Simulation summary

| Crystal | Symmetry | Case | Functional | Remark | Result |
|---|---|---|---|---|---|
| Ge–Ge bond scission by NH2O⁻ in water for the germanium model cluster Ge(GeH3)3–GeH3 | - | 3 further explicit waters, etchant at 1 mol/L, direct path with no adduct | ωB97M-V/C-PCM//B3LYP-D4 | this method missed its lab check | Gibbs energy of the reactant complex relative to the separated reactants (25 °C) 38.3 kJ/mol; Gibbs energy of the intermediate relative to the separated reactants (with the bond broken and a new group on the center, 25 °C) 78.2 kJ/mol; Gibbs energy of the second transition state relative to the separated reactants (H transfer, 25 °C) 135.1 kJ/mol; Gibbs energy of the product complex relative to the separated reactants (25 °C) 57.0 kJ/mol |
| the gas-phase ligand exchange RuCl2(CO)3 + Al(CH3)3 → Ru(CH3)Cl(CO)3 + Al(CH3)2Cl | - | - | ωB97X-D3(BJ) (ωB97X-V for some structures) | - | transition-state entropy at 298 K and 1 bar (relative to the separated reactants, singlet path, step 2 of 2) -181.6 J/(mol K); zero-point contribution to the transition-state enthalpy (relative to the separated reactants, singlet path, step 2 of 2) 6.6 kJ/mol |
| amorphous HfO2 with 6.7 OH per nm² | - | N atom (bonded to O and Co) of intact adsorbed Co(CO)3(NO), coverage 0.84 per nm² | r2SCAN+rVV10 | one small patch, and a learned potential made the glass | bond length N-O 1.14 Å; bond length N-Co 1.65 Å; height above the adsorbate-free surface's top heavy atom -0.1 Å |
| clean Y2O3(111) surface of the bixbyite phase | - | reaction YCl3(N2H4)* + N2H4(g) → YCl3(N2H4)2* at a top Y atom (originally bonded to 5 O), 1.94 nm² cell | HSE06-D3(BJ)//r2SCAN+rVV10 | not checked against measurements; a state may be metastable | reaction energy of the ligand's uptake -0.77 eV |
| α-cristobalite SiO2(101) with 4.9 single silanols per nm² | - | band of the O-H stretch of weakly hydrogen-bonded OH bonded to Si (one mode per cell) at the reacting site before the step Ta-O-H* + HfCl4 → Ta-O-HfCl3* + HCl (earlier: TaCl5 binds at O-H and loses Cl as HCl, then H2O replaces the grafted group's Cl with OH, releasing HCl (four times)), 1.6 nm² cell | r2SCAN+rVV10 | such values missed their lab check in r2SCAN+rVV10 | harmonic wavenumber 3682 cm-1; harmonic wavenumber with D in place of H 2682 cm-1 |
| O_i near the a-HfO2/a-In2O3 interface | - | 2.5 Å into the amorphous HfO2 from interface 1, bonded to 2 Hf + 1 O at charge +2, bonded to 3 Hf at charge -2, Fermi level at the VBM of amorphous In2O3, against O2 molecules | DFT (r2SCAN) | one site in one model; its depth differs with its charge; not checked against measurements | formation energy (charge +2) 0.08 eV |
| rhenium interstitial in amorphous W36Si14N50 | - | relaxed from the largest voids, mean over sites | RPBE on r2SCAN geometries | the same calculation in r2SCAN missed its lab check; a learned potential made the glass; the glass settled further at some sites; single hops understate the barrier to diffusion | barrier of the easiest single hop 1.36 eV; solution energy at the easiest hop's saddle (against bulk Re) 2.84 eV |
| cubic Rh | #225 | triangular Rh_15 adatom clusters on the (111) surface, unreconstructed, one layer high on the crystal's own sites, 6×6 cell, one bounded by A steps (square microfacets) and one by B steps (triangular microfacets) | DFT (PBEsol) | not checked against measurements; includes the corners and the periodic images | energy of the A-step island minus the B-step island's 638 meV; energy of the A-step island minus the B-step island's (per atomic spacing of perimeter) 38.8 meV |
| monoclinic ZrO2 | - | W_{Zr}, charge +1, spin 1/2, about C1 symmetry, nucleus: Zr with 7 O at 2.04 to 2.27 Å, 3.33 Å from the atom with the most spin | DD-PBE0 on HSE06 geometries | - | net spin on the atom (in its Voronoi cell) 0.001 electrons |
| diamond cubic Si | #227 | Co_{i}–In_{Si} pair, charge 0, spin 1, about C3v symmetry, nucleus: Co with 9 Si at 2.46 to 2.80 Å and 1 In at 2.57 Å, part of the defect and with the most spin | PBEsol on HSE06 geometries | - | net spin on the atom (in its Voronoi cell) 1.286 electrons |
| rhombohedral GeTe | #160 | polar rhombohedral structure, in biaxial tension in (11-20), equal strains in the plane, free along its normal | RPBE | past the first instability in r2SCAN | mean in-plane true stress (at 8% biaxial strain) 2.37 GPa; mean in-plane true stress (at 10% biaxial strain) 2.52 GPa; mean in-plane true stress (at 11% biaxial strain) 2.53 GPa; mean in-plane true stress (at 12% biaxial strain) 2.52 GPa; mean in-plane true stress (at 14% biaxial strain) 2.38 GPa |
| a-In–Ga–Zn–O with cation ratio In:Ga:Zn = 2:1:3 | - | nearest metal to an H on metal at interstitial H (charge -1) | r2SCAN ΔSCF | not checked against measurements; a learned potential made the glass; without the cell's charged background, about 0.2 eV higher per unit of positive charge; some sites include a lasting rearrangement of the glass; most sites probably have a lower form | core-level In 3d binding-energy shift (relative to its element's mean in the defect-free film, mean over the 3 sites where it's bonded to 4 O and 1 H) -0.13 eV; core-level In 3d binding-energy shift (relative to its element's mean in the defect-free film, mean over the 3 sites where it's bonded to 5 O and 1 H) -0.17 eV |
| corundum (Al2O3) | - | Pb_{Al}, charge 0, spin 1/2, about C3 symmetry, nucleus: Al with 6 O at 1.81 to 1.99 Å, 3.17 Å from the atom with the most spin, mean of 3 alike | DD-PBE0 on HSE06 geometries | - | quadrupole coupling eQVzz/h of ²⁷Al -4.21 MHz; net spin on the atom (in its Voronoi cell) -0.001 electrons |
| a Ge vacancy near the interface of pseudomorphic Ge on Si(001) | - | 8.0 Å into the Ge from interface 1, at a site bonded to 4 Ge | hybrid DFT (HSE06) | one site in one model; this method missed its lab check | effective correlation energy U (charge -1) 0.20 eV |
| gas-phase reaction Cu(hfac)(NCMe) → Cu(hfac) + MeCN | - | NCMe: acetonitrile, hfac: hexafluoroacetylacetonato | a collision-limit estimate on ωB97M(2)//PBE0-D3(BJ) | not checked against measurements | log10 of an upper bound on the high-pressure rate constant in s⁻¹ (200 °C) 0.7; log10 of an upper bound on the high-pressure rate constant in s⁻¹ (300 °C) 3.6; log10 of an upper bound on the high-pressure rate constant in s⁻¹ (400 °C) 5.6 |
| atomic F on a single PtS2 sheet (1T polytype, isolated adatom) | - | - | transition-state theory on r2SCAN+rVV10 | this method missed its lab check on barriers | rate per path of hopping in the easiest direction (25 °C) 94 s⁻¹; rate per path of hopping in the easiest direction (100 °C) 15000 s⁻¹; rate per path of hopping in the easiest direction (250 °C) 4.9e+06 s⁻¹; rate per path of hopping in the easiest direction (400 °C) 1.2e+08 s⁻¹ |
| bare Cu2O (111) substrate | - | C atom (bonded to 3 H and C; one of 2 alike) of intact adsorbed Ru(EtCp)2, coverage 0.81 per nm² | PBEsol ΔSCF on r2SCAN+rVV10 geometries | not checked against measurements; another termination may be more stable; the surface is metastable, as it has a lower form | core-level C 1s binding-energy shift (relative to C bonded to 3 H and C in gaseous Ru(EtCp)2) -0.41 eV |
| beta-Ga2O3 | #12 | Os_{Ga}, charge +2, spin 3/2, on the Ga site with 6 O at a mean 2.00 Å, about Cs symmetry, nucleus: Ga with 4 O at 1.82 to 1.92 Å, 3.39 Å from the atom with the most spin | PBEsol on HSE06 geometries | - | quadrupole coupling eQVzz/h of ⁶⁹Ga 25.3 MHz; net spin on the atom (in its Voronoi cell) 0.007 electrons |
| a-In–Ga–Zn–O with cation ratio In:Ga:Zn = 2:1:1 | - | Ga atom (bonded to 4 O; 3.63 Å from the defect) at an O vacancy with one H 2.3 Å away (charge -1; as H on metal; the missing O was bonded to 1 In, 1 Ga and 1 Zn; the metals nearest to the vacant site are Ga at 1.6 Å, In at 1.8 Å, Zn at 2.6 Å, Zn at 2.9 Å and Ga at 3.4 Å) | DFT (r2SCAN) | such values missed their lab check; a learned potential made the glass; metals trap two of the electrons, and in HSE06 such forms are almost never as stable as charge +1 | quadrupole coupling C_Q of ⁷¹Ga -10.5 MHz; field-gradient asymmetry η 0.31 |
| titanium nitride (TiN) | #225 | ordered alloy formed by replacing 1 out of every 8 Ti atoms with Sc, neutral Ti7ScN8 cell of symmetry Fm-3m | DFT (PBEsol) | - | mean lattice constant a (of the host's cell) 4.232 Å |
| cubic intermetallic PtAl2 | #225 | fluorite-type structure, under a constant hydrostatic pressure of 8 GPa, in tension along [111], other stresses relaxed, stress and strain counted from the hydrostatic state | DFT (r2SCAN) | past the first instability in r2SCAN | volume change (at 37.5% tensile strain) 8.5 % |
| RuSi | Pm-3m | under a constant hydrostatic tension of 2 GPa, in shear on (110) along [001], other stresses relaxed, stress and strain counted from the hydrostatic state | DFT (r2SCAN) | - | lowest phonon frequency (over a small supercell's wavevectors without the translations, negative if imaginary, at 7% shear strain) 3.30 THz; lowest phonon frequency (over a small supercell's wavevectors without the translations, negative if imaginary, at 10.5% shear strain) 1.58 THz |
| aqueous conversion of [NiCl4(H2O)2]⁻ (octahedral, doublet) to [NiCl4(H2O)]⁻ (square pyramidal, doublet) | - | balanced by liquid water | LC-ωPBE-D3(BJ)/SMD//B3LYP-D4 with no outer waters | not checked against measurements | standard Gibbs energy change at 25 °C -7.9 kJ/mol |
| sinoite (Si2N2O) | - | Cr_{Si}, charge 0, spin 1, about C1 symmetry, nucleus: Si with 1 O at 1.62 Å and 3 N at 1.71 to 1.73 Å, 3.0 Å from the atom with the most spin | hybrid DFT (HSE06) | the isotropic part lacks core polarization | principal ²⁹Si hyperfine value (smallest in size) -7.95 MHz; principal ²⁹Si hyperfine value (middle in size) -8.12 MHz; principal ²⁹Si hyperfine value (largest in size) -11.3 MHz |
| borophosphosilicate glass (Si28B6P4O75, B:P:Si = 3:2:14) | - | reaction P-O + HBr → P-Br + H-O of one molecule with one P-O bond, at one 1.58 Å bond picked for a low transition state and for a low product, with the attacked P bonded to 4 O, and the leaving O to 1 P and 1 Si at an angle of 137° to the bond, with the molecule beside it, before it reacts | r2SCAN+rVV10 | the glass is a bond-switching model | distance from the attacked P to the leaving O 1.56 Å; distance from the attacked P to the molecule's Br 3.65 Å; distance from the molecule's Br to the transferred H 1.49 Å; distance from the leaving O to the transferred H 3.94 Å |
| polar o-ZrO2 with 6.25% of the cations replaced by Nd and 1.56% of the O sites left vacant as compensation | - | clamped to the polar phase's (111) plane at +2% biaxial strain, in its own lowest orientation, one quasi-random Zr30Nd2O63 cell | DFT (PBEsol) | not checked against measurements | energy relative to the polar Pca21 film 0.0 meV per formula unit |
| ordered AlSb₀.₇₅As₀.₂₅ | P4̄3m, #215 | Bi substituting for Al, ordered phase of the alloy | DD-RSH-CAM | - | zero phonon line (electron capture at charge +1) 0.84 eV; relaxation energy (electron capture at charge +1) 0.11 eV; mean phonon energy (electron capture at charge +1) 28 meV; lower bound on the Huang Rhys factor (electron capture at charge +1) 3.8; classical barrier to nonradiative capture (electron capture at charge +1) 1.28 eV; emission peak if radiative (electron capture at charge +1) 0.74 eV |
| Si–Si bond cleavage in the silicon cluster model SiF3-SiH3 by HF2⁻ in the presence of NH4⁺ in aqueous solution | - | 3 further explicit waters, etchant at 1 mol/L, its parts already together, an alternative to the lowest path found, associative path | PBE0-D3(BJ)/SMD//B3LYP-D4 | this method missed its lab check | Gibbs energy barrier at 25 °C (largest rise from the reactants or any minimum reached first) 68.9 kJ/mol |
| amorphous In-Zn-O with In:Zn = 1:2 | - | O atom (bonded to 1 In and 3 Zn; 3.14 Å from the defect) at an O vacancy (charge 0; the missing O was bonded to 3 Zn; nearest metals Zn at 1.5 Å, Zn at 1.7 Å, Zn at 1.7 Å, Zn at 2.9 Å and Zn at 3.2 Å) | HSE06 on r2SCAN geometries | such values missed their lab check; a learned potential made the glass | quadrupole coupling C_Q of ¹⁷O 1.17 MHz |
| amorphous Ga-Zn-O with Ga:Zn = 5:1 | - | Ga atom (bonded to 5 O; to 4 O without the defect; 2.90 Å from the defect) at interstitial H (charge -1; as a hydroxyl; nearest metals Zn at 2.2 Å, Ga at 2.6 Å, Ga at 2.7 Å, Ga at 2.8 Å and Ga at 2.9 Å) | DFT (r2SCAN) | such values missed their lab check; a learned potential made the glass; metals trap two of the electrons; includes a lasting rearrangement of the glass; the sign means little, as η is near 1 | quadrupole coupling C_Q of ⁷¹Ga 12.6 MHz; field-gradient asymmetry η 1 |
| β-Si3N4 | #176 | v_{N}–Hf_{Si} pair, on the N site with 3 Si neighbours at a mean 1.73 Å, net spin 1 μB at charge 0 and 0 μB at charge -1 | hybrid DFT (HSE06) | such values missed their lab check | emission width at 0 K (electron capture at charge 0) 0.53 eV; emission width at 0 K (hole capture at charge -1) 0.52 eV |
| fully strained Si0.5Ge0.5 epilayer on (001)-oriented silicon | - | Ge atom (bonded to 2 Si at 2.40 to 2.65 Å and 2 Ge at 2.45 to 2.51 Å; 2.1 Å from the defect's centre; 4.6 Å into the Si0.5Ge0.5 from the interface) at a Ge vacancy (charge -2; 3.5 Å into the Si0.5Ge0.5 from the interface) in a stack | PBEsol ΔSCF on HSE06 geometries | atoms' shifts narrowly missed their lab check; one small model of the interface | core-level Ge 2p binding-energy shift (relative to the mean line inside the Si0.5Ge0.5 without the defect) -0.74 eV; initial-state part of the Ge 2p shift (relative to the mean line inside the Si0.5Ge0.5 without the defect) -0.64 eV; final-state (screening) part of the Ge 2p shift (relative to the mean line inside the Si0.5Ge0.5 without the defect) -0.10 eV |